Task: estimate the HSE06 on r²SCAN geometries result for P-4m2 GaAlAs2 with 6.8×10²⁰ Zn atoms/cm³ occupying 6.25% of the Al positions (ordered alloy, neutral dopants in a periodic supercell, undoped r2SCAN lattice parameters, without SOC) (remark: this method missed its lab check).
Answer: optical effective mass along c (undoped host with as many holes in rigid bands) 0.467 m_e and optical effective mass perpendicular to c (undoped host with as many holes in rigid bands) 0.471 m_e

Q: What does TASK on r²SCAN+rVV10 geometries give for Mo-site-doped 2H-MoSe2 (P63/mmc) with an atomic ratio V/(Mo + V) of 4.17% (6.7×10²⁰ cm⁻³) (layered bulk, periodic dopants (q = 0), undoped r2SCAN+rVV10 cell, w/o SOC) (remark: the same calculation in HSE06 missed its lab check)?
A: The optical effective mass along c (undoped host with as many holes in rigid bands) is 1.22 m_e and the optical effective mass perpendicular to c (undoped host with as many holes in rigid bands) is 0.854 m_e.

Q: What does TASK on r²SCAN geometries give for the P6₃mc phase of InN with 2.78% of its indium atoms replaced by carbon (8.9×10²⁰ cm⁻³) (q = 0 dopants in a periodic supercell, undoped-host r2SCAN lattice parameters, site symmetry Cs, scalar-relativistic) (remark: the same calculation in HSE06 missed its lab check)?
A: The optical effective mass along c (undoped host with as many electrons in rigid bands) is 0.367 m_e and the optical effective mass perpendicular to c (undoped host with as many electrons in rigid bands) is 0.403 m_e.

Task: estimate the LAK on r²SCAN geometries result for anatase TiO2:Sb (I41/amd) with Sb_Ti on 3.12% of Ti sites, 9.1×10²⁰ cm⁻³ (periodically repeated neutral dopants, lattice constants fixed at the undoped r2SCAN values, no SOC) (remark: the same calculation in HSE06 missed its lab check).
Answer: optical effective mass along c (undoped host with as many electrons in rigid bands) 6.08 m_e and optical effective mass perpendicular to c (undoped host with as many electrons in rigid bands) 0.635 m_e

Q: What does r2SCAN give for InGaZnO4 (space group R3m) doped with 1.4×10²¹ cm⁻³ Lu on 11.1% of the Zn sites (layered Ga/Zn ordering, periodically repeated neutral impurities, r2SCAN lattice of the pure host crystal, spin-orbit coupling not included) (remark: the same calculation in HSE06 missed its lab check)?
A: The optical effective mass along c (undoped host with as many electrons in rigid bands) is 0.519 m_e and the optical effective mass perpendicular to c (undoped host with as many electrons in rigid bands) is 0.444 m_e.

Task: estimate the LAK on r²SCAN geometries result for P-4m2 GaAlAs2 with 3.4×10²⁰ Si atoms/cm³ occupying 3.12% of the Ga positions (ordered alloy, neutral dopants in a periodic supercell, undoped r2SCAN lattice parameters, without SOC) (remark: the same calculation in HSE06 missed its lab check).
Answer: optical effective mass along c (undoped host with as many electrons in rigid bands) 0.362 m_e and optical effective mass perpendicular to c (undoped host with as many electrons in rigid bands) 0.290 m_e

Task: estimate the LAK on r²SCAN geometries result for anatase TiO2 (I41/amd) with H on 1.56% of the O sites (9.1×10²⁰ cm⁻³) (periodic array of neutral dopants, at the undoped r2SCAN lattice, no spin-orbit coupling) (remark: the same calculation in HSE06 missed its lab check).
Answer: optical effective mass along c (undoped host with as many electrons in rigid bands) 6.08 m_e and optical effective mass perpendicular to c (undoped host with as many electrons in rigid bands) 0.635 m_e

Q: What does r2SCAN give for InGaZnO4 (R3m) with F on 1% of the O sites (4.9×10²⁰ cm⁻³) (crystal with Ga and Zn in separate layers, periodic array of neutral dopants, site beside 1 Ga and 3 Zn, at the undoped r2SCAN lattice, site symmetry 3m, no spin-orbit coupling) (remark: the same calculation in HSE06 missed its lab check; another form is close in energy, and other methods may prefer it)?
A: The optical effective mass along c (undoped host with as many electrons in rigid bands) is 0.355 m_e and the optical effective mass perpendicular to c (undoped host with as many electrons in rigid bands) is 0.354 m_e.

Task: estimate the TASK on r²SCAN geometries result for P-4m2 Si3Ge with 1.04% of the Si atoms replaced by P (3.8×10²⁰ cm⁻³) (ordered alloy, q = 0 dopants in a periodic supercell, 4 Si first neighbours, undoped-host r2SCAN lattice parameters, -42m site symmetry, scalar-relativistic) (remark: the same calculation in HSE06 missed its lab check; another form is close in energy, and other methods may prefer it).
Answer: optical effective mass along c (undoped host with as many electrons in rigid bands) 0.345 m_e and optical effective mass perpendicular to c (undoped host with as many electrons in rigid bands) 0.496 m_e

Task: estimate the HSE06 on r²SCAN geometries result for Zr_Zn-doped Zn2SnO4 (P4122) at 6.25% site fraction, 1.5×10²¹ Zr/cm³ (neutral dopants periodically arranged on sites of symmetry 2 with 6-fold oxygen coordination, undoped lattice constants from r2SCAN, SOC omitted) (remark: this method missed its lab check; another form is close in energy, and other methods may prefer it).
Answer: optical effective mass along c (undoped host with as many electrons in rigid bands) 0.556 m_e and optical effective mass perpendicular to c (undoped host with as many electrons in rigid bands) 0.573 m_e

Task: estimate the r2SCAN result for InGaZnO4 (space group R3m) doped with 1.4×10²¹ cm⁻³ Ta on 11.1% of the Ga sites (gallium and zinc occupying different crystal layers, neutral dopant superlattice, r2SCAN cell parameters of the undoped host, site symmetry m (Cs), SOC excluded) (remark: the same calculation in HSE06 missed its lab check; another form is close in energy, and other methods may prefer it).
Answer: optical effective mass along c (undoped host with as many electrons in rigid bands) 1.01 m_e and optical effective mass perpendicular to c (undoped host with as many electrons in rigid bands) 0.540 m_e

Task: estimate the LAK on r²SCAN geometries result for anatase TiO2:Ta (I41/amd) with Ta_Ti on 3.12% of Ti sites, 9.1×10²⁰ cm⁻³ (periodically repeated neutral dopants, lattice constants fixed at the undoped r2SCAN values, no SOC) (remark: the same calculation in HSE06 missed its lab check).
Answer: optical effective mass along c (undoped host with as many electrons in rigid bands) 6.08 m_e and optical effective mass perpendicular to c (undoped host with as many electrons in rigid bands) 0.635 m_e

Q: What does LAK on r²SCAN geometries give for Zn2SnO4 (P4122) with a 3.12% Ga fraction on the Zn sublattice (7.7×10²⁰ cm⁻³) (neutral dopants periodically arranged on sites of symmetry 2 with 6-fold oxygen coordination, undoped lattice constants from r2SCAN, SOC omitted) (remark: the same calculation in HSE06 missed its lab check; another form is close in energy, and other methods may prefer it)?
A: The optical effective mass along c (undoped host with as many electrons in rigid bands) is 0.403 m_e and the optical effective mass perpendicular to c (undoped host with as many electrons in rigid bands) is 0.398 m_e.

Q: What does TASK on r²SCAN+rVV10 geometries give for γ-InSe (R3m) doped with P on 2% of the Se sites (3.4×10²⁰ cm⁻³) (bulk vdW solid, neutral dopant array, 3-fold In-coordinated site in the lower half of the layer (z), undoped-host lattice parameters from r2SCAN+rVV10, site point group 3m, SOC off) (remark: the same calculation in HSE06 missed its lab check; another form is close in energy, and other methods may prefer it)?
A: The optical effective mass along c (undoped host with as many holes in rigid bands) is 0.238 m_e and the optical effective mass perpendicular to c (undoped host with as many holes in rigid bands) is 1.33 m_e.

Q: What does LAK on r²SCAN geometries give for hexagonal ZnO (P63mc) with Hf substituting for 6.25% of the Zn atoms (2.6×10²¹ cm⁻³) (ordered neutral dopants, r2SCAN lattice parameters of the pristine host, site symmetry 3m, spin-orbit coupling neglected) (remark: the same calculation in HSE06 missed its lab check; another form is close in energy, and other methods may prefer it)?
A: The optical effective mass along c (undoped host with as many electrons in rigid bands) is 0.669 m_e and the optical effective mass perpendicular to c (undoped host with as many electrons in rigid bands) is 0.711 m_e.

Q: What does LAK on r²SCAN geometries give for P-4m2 InAlP2 with 6.8×10²⁰ Zn atoms/cm³ occupying 6.25% of the In positions (ordered alloy, neutral dopants in a periodic supercell, undoped r2SCAN lattice parameters, without SOC) (remark: the same calculation in HSE06 missed its lab check)?
A: The optical effective mass along c (undoped host with as many holes in rigid bands) is 0.775 m_e and the optical effective mass perpendicular to c (undoped host with as many holes in rigid bands) is 0.668 m_e.